DFT results

ZnAl2O4 spinel (space group Fd-3m), -2.4% equibiaxial strain in (001) by r2SCAN => strain-induced change in total energy 10.79 meV atom⁻¹, average in-plane stress (tensile positive) -7.585 GPa
Co5Ge2Si3 (space group P4/mmm), +2.25% biaxial strain in the (001) plane by SevenNet-0 (machine-learned potential) => strain-induced change in total energy 7.966 meV atom⁻¹, average in-plane stress (tensile positive) 5.074 GPa
Ge2SiN4 (space group I-42d), +3% [100] uniaxial strain, lateral dimensions fixed by MACE-MPA-0+D3(BJ) (machine-learned potential) => strain-induced change in total energy 8.968 meV atom⁻¹, uniaxial tensile stress (negative in compression) 8.649 GPa
InGaSe2 (space group I222), +2% (001) biaxial strain, out-of-plane dimension fixed by PBE => strain-induced change in total energy 4.057 meV atom⁻¹, average in-plane stress (tensile positive) 1.240 GPa
Mo2SeTe3, sheet, uniaxial strain of +0.5% parallel to the shortest primitive vector by PET-OMAD-S (machine-learned potential) => strain-induced change in total energy 0.294 meV atom⁻¹, in-plane uniaxial stress (+ tensile, − compressive) 0.506 N/m
LaCuOS (space group P4/nmm), under uniaxial strain of -3% in the [110] direction by PET-MAD-S 1.6 (machine-learned potential) => strain-induced change in total energy 5.842 meV atom⁻¹, uniaxial tensile stress (negative in compression) -3.791 GPa
In6GaTe6Se (space group R3m), +1% equibiaxial strain in (0001) by PET-MAD-S 1.6 (machine-learned potential) => strain-induced change in total energy 1.101 meV atom⁻¹, average in-plane stress (tensile positive) 0.590 GPa
InGaNAs (space group R3m), +2% (11-20) biaxial strain, out-of-plane dimension fixed by LDA (remark: doubtful) => strain-induced change in total energy 8.504 meV atom⁻¹
Fe4Co3Ni (space group I4/mmm), +2.4% equibiaxial strain in (100) by EAM (force field) => strain-induced change in total energy 12.36 meV atom⁻¹, average in-plane stress (tensile positive) 6.839 GPa
IrSb3 (space group Im-3), +0.8% uniaxial strain along [111] by r2SCAN => strain-induced change in total energy 0.797 meV atom⁻¹, uniaxial tensile stress (negative in compression) 1.249 GPa
MgZn2O3 (space group Cm), under uniaxial strain of +1.6% in the [100] direction by rigid-ion Morse (force field) => strain-induced change in total energy 0.885 meV atom⁻¹, uniaxial tensile stress (negative in compression) 1.521 GPa
ZrGeTe4 (space group Cmc21), +0.75% shear deformation between [100] and [001] by PBE+D3(BJ) => strain-induced change in total energy 0.094 meV atom⁻¹, shear component of the stress tensor 0.155 GPa
Pb3SSe2 (space group Immm), +2.4% (001) biaxial strain, out-of-plane dimension fixed by PBE => strain-induced change in total energy 11.23 meV atom⁻¹, average in-plane stress (tensile positive) 2.438 GPa
cubic SrTiO3 (space group Pm-3m), -0.8% uniaxial strain along [111] by rigid-ion Morse (force field) => strain-induced change in total energy 0.736 meV atom⁻¹, uniaxial tensile stress (negative in compression) -2.447 GPa
B2 RuAl (space group Pm-3m), +2% uniaxial strain along [111], other dimensions held by PET-OMAD-S (machine-learned potential) => strain-induced change in total energy 5.758 meV atom⁻¹, uniaxial tensile stress (negative in compression) 6.766 GPa
B1 LiH, +1% equibiaxial strain in (001) by PBEsol => strain-induced change in total energy 0.473 meV atom⁻¹, average in-plane stress (tensile positive) 0.936 GPa
rock-salt MgO, under uniaxial strain of +1% in the [111] direction by rigid-ion Morse (force field) => strain-induced change in total energy 0.778 meV atom⁻¹, uniaxial tensile stress (negative in compression) 2.630 GPa
Cd4Ca4As3PCl4 (space group P-6m2), +1% (0001) biaxial strain, out-of-plane dimension fixed by PBE => strain-induced change in total energy 1.550 meV atom⁻¹, average in-plane stress (tensile positive) 1.012 GPa
W2MoS6 (space group P3m1), +3% biaxial strain in the (0001) plane by LDA => strain-induced change in total energy 27.09 meV atom⁻¹, average in-plane stress (tensile positive) 8.398 GPa
Ir3Co5 (space group Fmm2), -3.6% equibiaxial strain in (100) by PBEsol (remark: doubtful) => strain-induced change in total energy 54.43 meV atom⁻¹
PtNi5Si3 (space group Amm2), +2.4% (001) biaxial strain, out-of-plane dimension fixed by PET-OMat-S (machine-learned potential) (remark: doubtful: it relaxed to a cell whose proportions differ from the given one's by over 8%) => strain-induced change in total energy 16.21 meV atom⁻¹, average in-plane stress (tensile positive) 8.460 GPa
Pt3NiSi4 (space group Pm), -1% equibiaxial strain in (001) by MACE-MPA-0 (machine-learned potential) => strain-induced change in total energy 2.259 meV atom⁻¹, average in-plane stress (tensile positive) -2.531 GPa
B2NP (space group P3m1), +1% uniaxial strain along [1-100], other dimensions held by LDA => strain-induced change in total energy 1.272 meV atom⁻¹, uniaxial tensile stress (negative in compression) 4.656 GPa
SiGe (space group Pnma), under uniaxial strain of +2% in the [010] direction by GFN1-xTB (tight binding) => strain-induced change in total energy 3.035 meV atom⁻¹, uniaxial tensile stress (negative in compression) 2.106 GPa
HfTiGe2 (space group Pmma), +3% (001) biaxial strain, out-of-plane dimension fixed by PBEsol (remark: doubtful) => strain-induced change in total energy 29.21 meV atom⁻¹
InTe (space group P63/mmc), under uniaxial strain of -0.75% in the [11-20] direction by r2SCAN+rVV10 => strain-induced change in total energy 0.314 meV atom⁻¹, uniaxial tensile stress (negative in compression) -0.377 GPa
PtNi2 (space group Immm), under uniaxial strain of -1% in the [100] direction by MEAM (force field) => strain-induced change in total energy 0.959 meV atom⁻¹, uniaxial tensile stress (negative in compression) -2.549 GPa
CuZn3Sn2 (space group Pmm2), +0.5% equibiaxial strain in (100) by SevenNet-0 (machine-learned potential) => strain-induced change in total energy 0.122 meV atom⁻¹, average in-plane stress (tensile positive) 0.211 GPa
gray selenium (Se), under uniaxial strain of +1.6% in the [11-20] direction by PBE+D3(BJ) => strain-induced change in total energy 0.344 meV atom⁻¹, uniaxial tensile stress (negative in compression) 0.324 GPa
Be3ZnO3Se (space group Pm), +1.5% [100] uniaxial strain, lateral dimensions fixed by PBEsol => strain-induced change in total energy 1.281 meV atom⁻¹, uniaxial tensile stress (negative in compression) 2.732 GPa
Sr2HfTiO6 (space group Pmm2), +3% equibiaxial strain in (010) by PBEsol => strain-induced change in total energy 18.99 meV atom⁻¹, average in-plane stress (tensile positive) 7.442 GPa
zinc-blende ZnS, under uniaxial strain of -1.6% in the [110] direction by Stillinger-Weber (force field) => strain-induced change in total energy 1.135 meV atom⁻¹, uniaxial tensile stress (negative in compression) -1.256 GPa